First-principles data

Within transition-state theory on r2SCAN+rVV10, the reaction O-Hf(OEt)3* + H2O → O-Hf(OH)(OEt)2* + EtOH (co-reactant's ligand exchange; following O-H* + Hf(OEt)4 → O-Hf(OEt)3* + EtOH; the grafted Hf is bonded to one O and one OH of the surface) on α-cristobalite SiO2(101) surface with a single-silanol density of 4.9 nm⁻² (1.63 nm² cell) (remark: this method missed its lab check on barriers; the products lie above the transition state) is found to have a lg(k/s⁻¹), adsorbed state → TS, at 100 °C of 8.8, a lg(k/s⁻¹), adsorbed state → TS, at 200 °C of 9.6, a lg(k/s⁻¹), adsorbed state → TS, at 300 °C of 10.1 and a lg(k/s⁻¹), adsorbed state → TS, at 400 °C of 10.4.

Within r2SCAN+rVV10, a short-circuited Ag(111)/HfO2(001)/Ag(111) capacitor with a polar Pca2_1 film (8 cation planes thick, fcc Ag strained to fit the film, abrupt single-domain model, polarization counted from cubic fluorite, at the interface that the polarization points away from) (remark: not checked against measurements) is found to have a N_contacts/A for O(film)–Ag(electrode) of 11.5 per nm², a minimum d(O–Ag) across the interface (film O, electrode Ag) of 2.12 Å, a ⟨d⟩ of O(film)–Ag(electrode) contacts of 2.30 Å, a N_contacts/A for Hf(film)–Ag(electrode) of 19.1 per nm², a minimum d(Hf–Ag) across the interface (film Hf, electrode Ag) of 3.33 Å and a ⟨d⟩ of Hf(film)–Ag(electrode) contacts of 3.55 Å.

Tricarbonyl(trimethylenemethane)ruthenium adsorbed on a full inhibitor layer of pivalic acid (bound by tBuCOOH → C5H9O2* + ½ H2; 3.8 per nm²), less one molecule per cell, on clean Ru(0001) surface (1.57 nm² cell, gas at 10 Pa) was studied in transition-state theory on r2SCAN+rVV10 (remark: not checked against measurements; it binds more strongly between the inhibitors; with estimated vibrations), where its log10 of the fractional coverage of physisorbed or chemisorbed intact molecules in equilibrium with the gas at 250 °C, not counting reactions equals -9.1.

Substitutional calcium on the aluminum site (Ca_Al) in alpha-Al2O3 (R-3c) (charge -1) was studied in r2SCAN, where its average Bader charge of 2 O atoms 4.2 Å from the defect center equals -1.67 e.